DFT results

* Rb2CaO2 [Ibam, #72]: r2SCAN calculated band gap E_g 2.70 eV
* MnN [P4/mmm, #123]: r2SCAN volume 9.4 Å3/atom
* LiAl2SiB3O10 [P-1, #2]: r2SCAN crystallographic density D_x 3.54 g cm⁻³, E_compound − E_competing phases 114 meV atom⁻¹, atomization energy per atom 6.33 eV/atom
* Y3PdSn3 [C2/m, #12]: r2SCAN E_f -0.90 eV/atom
* Cu3MoAsSe3 [Pma2, #28]: r2SCAN modulus of rigidity 26 GPa, tensile modulus 65 GPa
* spinel CuInSnS4 [Imma, #74], neutral In-site vacancy (VIn), μ_In at the In-rich limit: r2SCAN formation energy 4.48 eV
* YAlO3 [Ia-3], site: Y1: an estimate of Ce³⁺'s light (r2SCAN+U ΔSCF and a learned potential's force constants, scaled to measurement) estimated photon energy of 5d → 4f emission from trivalent cerium 2.45 eV
* InBO3 [R32, #155]: r2SCAN crystallographic density D_x 5.24 g cm⁻³, E_compound − E_competing phases 84 meV atom⁻¹, atomization energy per atom 5.63 eV/atom